Calculated properties

1. monoclinic ZrO2 (P21/c), N on O's site next to N on O's site, charge +3, spin 1/2, on the O site with 3 Zr at a mean 2.09 Å and the O site with 3 Zr at a mean 2.09 Å, about C1 symmetry, nucleus: Zr with 5 O at 2.01 to 2.13 Å and 2 N at 2.30 to 2.36 Å, 2.3 Å from the atom with the most spin: PBEsol on HSE06 geometries (remark: the isotropic part is numerically unsure by about 3 MHz; the isotropic part lacks core polarization) ⁹¹Zr isotropic hyperfine coupling constant 20.5 MHz
2. ordered Hf0.5Zr0.5O2 (Pc), (F_O–Ga_Hf) defect complex, polar orthorhombic phase, Hf and Zr in alternate (001) planes, charge +1, spin 1/2, on the O site with 2 Hf and 1 Zr at a mean 2.11 Å, about C1 symmetry, nucleus: Zr with 7 O at 2.02 to 2.37 Å, 2.37 Å from the atom with the most spin: DD-PBE0 on HSE06 geometries (remark: a lower, rearranged state exists; the isotropic part is numerically unsure by about 3 MHz; the isotropic part lacks core polarization) ⁹¹Zr isotropic hyperfine coupling constant 7.92 MHz